Calculated properties

As at the N position (AsN) (site 2 of 2) in orthorhombic BeSiN2 [Pna2_1] (1 of 32 replaced) was studied in r²SCAN+D3(BJ) (remark: doubtful: it includes the strain energy of another functional's geometry), where its substitutional energy equals 6.89 eV. Within GGA-PBEsol, Zn substituting for W in WP2 [Cmc21] (1 in 12) is found to have a substitutional energy of 2.96 eV. Sn at the Ga position (SnGa) (next to 4 As) in orthorhombic In2GaAs2Sb [Pmm2] (1 of 4 replaced) was studied in MACE-MPA-0 (machine-learned potential), where its substitutional energy equals 0.78 eV. Within GGA-PBEsol, H substituting for O (site 5 of 8) in BaHf2O5 [C2/m] (1 in 30) is found to have a substitutional energy of 5.31 eV. Ru substituting for Ge in thortveitite-type Sc2Ge2O7 [C2/m] (1 in 6) was studied in HSE06, where its substitutional energy equals 3.76 eV. Within r²SCAN+SOC, In at the Sb position (InSb) in rhombohedral PdPt2Sb2 [R-3m] (1 of 14 replaced) (remark: doubtful: it includes the strain energy of another functional's geometry) is found to have a substitutional energy of 0.08 eV. Within MACE-MPA-0 (machine-learned potential), P substituting for Te (site 1 of 2) in Cd4HgS3Te2 [Cm] (1 in 6) is found to have a substitutional energy of 0.89 eV. Cd at the Zn position (CdZn) in tetragonal CaZn2GaAl [I-4m2] (1 of 10 replaced) was studied in BEEF-vdW (remark: doubtful: it includes the strain energy of another functional's geometry), where its substitutional energy equals 0.47 eV. Within r²SCAN, As substituting for S (site 1 of 6) in Cd7HgS6Te2 [P3m1] (1 in 18) is found to have a substitutional energy of 2.20 eV. Ag at the Pd position (AgPd) (site 3 of 3) in tetragonal Sr2Pd4Sn3As [P-4m2] (1 of 16 replaced) was studied in GGA-PBEsol, where its substitutional energy equals 0.94 eV. Within rVV10, Sb at the Te position (SbTe) (site 1 of 2) in hexagonal SnTe2 [P6_3mc] (1 of 16 replaced) is found to have a substitutional energy of -0.11 eV. Within SevenNet-l3i5 (machine-learned potential), Y at the Mg position (YMg) in chalcopyrite MgSiAs2 [I-42d] (1 of 16 replaced) is found to have a substitutional energy of -0.55 eV. Within r²SCAN, Cr at the Fe position (CrFe) (site 2 of 4) in cubic Fe13Ge3 [Pm-3m] (1 of 26 replaced) (remark: doubtful) is found to have a substitutional energy of 0.93 eV. Within GGA-PBEsol, P at the As position (PAs) (site 3 of 3) in orthorhombic Ca2NbNi3As4 [C222] (1 of 12 replaced) is found to have a substitutional energy of -0.49 eV. Within r²SCAN+rVV10, P at the Cd position (PCd) in ilmenite CdSnO3 (1 of 8 replaced) is found to have a substitutional energy of 2.29 eV. Within r²SCAN+rVV10, P substituting for S (site 3 of 3) in MgCd3S3Se [Pm] (1 in 12) is found to have a substitutional energy of 3.02 eV. N at the P position (NP) (site 1 of 2) in rhombohedral B7P2As3Sb2 [R3m] (1 of 6 replaced) was studied in optB86b-vdW (remark: doubtful: it includes the strain energy of another functional's geometry), where its substitutional energy equals 2.15 eV. Within r²SCAN+rVV10, Ge substituting for Sn in MgTl2SnS4 [I-42m] (1 in 4) (remark: doubtful: it includes the strain energy of another functional's geometry) is found to have a substitutional energy of 0.10 eV. Within PET-OMat-S (machine-learned potential), Ti at the Sn position (TiSn) in monoclinic Pd6SnTe2 [Cm] (1 of 4 replaced) is found to have a substitutional energy of -0.36 eV. Cd at the Al position (CdAl) (10-fold site) in orthorhombic LaAl [Cmcm] (1 of 16 replaced) was studied in PET-OMat-S (machine-learned potential), where its substitutional energy equals 0.36 eV. S substituting for Te in InTe [Fm-3m] (1 in 16) was studied in SOGGA (remark: doubtful), where its substitutional energy equals -0.03 eV. Within HSE06, Sn at the Ti position (SnTi) in tetragonal Sc2TiInO [P4/mmm] (1 of 6 replaced) (remark: doubtful: the cell isn't fully relaxed) is found to have a substitutional energy of 1.07 eV. Pt substituting for Zn in Cu2ZnGeTe4 [I-42m] (1 in 4) was studied in r²SCAN+SOC (remark: doubtful: it includes the strain energy of another functional's geometry), where its substitutional energy equals 1.06 eV. Within r²SCAN, Cd at the Zn position (CdZn) (11-fold site) in orthorhombic Ir2AuZn4 [Cmmm] (1 of 16 replaced) is found to have a substitutional energy of 0.65 eV. Sb at the Sn position (SbSn) in tetragonal ordered Sn0.125Si0.875 [I-42m] (1 of 4 replaced) was studied in WC (remark: doubtful: it includes the strain energy of another functional's geometry), where its substitutional energy equals 0.43 eV. Within MACE-MPA-0 (machine-learned potential), Se at the Ga position (SeGa) in tetragonal Ga2S2Te [I4_1md] (1 of 12 replaced) is found to have a substitutional energy of 2.68 eV. Within r²SCAN, Cu at the Zn position (CuZn) in LiNbO3-type ZnGeO3 (1 of 8 replaced) is found to have a substitutional energy of 2.48 eV. Within GGA-PBEsol, Cl at the O position (ClO) (site 3 of 3) in monoclinic Y2ZrO5 [C2/c] (1 of 20 replaced) is found to have a substitutional energy of 4.10 eV. Within GGA-PBEsol, Se at the Te position (SeTe) in trigonal ordered Mg0.5Cd0.5S0.75Te0.25 [P3m1] (1 of 4 replaced) is found to have a substitutional energy of -0.73 eV. Sn substituting for V in VW2 [I4/mmm] (1 in 9) was studied in GGA-PBEsol, where its substitutional energy equals 2.31 eV. Within GGA-PBEsol, Pb substituting for In in Sc4InAlN6 [Pmm2] (1 in 4) is found to have a substitutional energy of 2.51 eV. Pt substituting for Pd (next to 8 Ag and 4 Pd) in Pd4Ag5 [C2/m] (1 in 16) was studied in r²SCAN+SOC (remark: doubtful: it includes the strain energy of another functional's geometry), where its substitutional energy equals 0.23 eV.